Calculated properties

tetragonal VTiTaO6 (#102), neutral titanium-on-vanadium antisite defect, 36-atom supercell by r2SCAN+D3(BJ) -> total spin moment m_s of the cell 7 μ_B, highest spin magnetic moment among all atomic sites 1.765 μ_B
tetragonal Na4OI2 (#139), tellurium on the iodine site, site fraction 1/10 by r2SCAN+D3(BJ) -> total spin moment m_s of the cell 1 μ_B, highest spin magnetic moment among all atomic sites 0.255 μ_B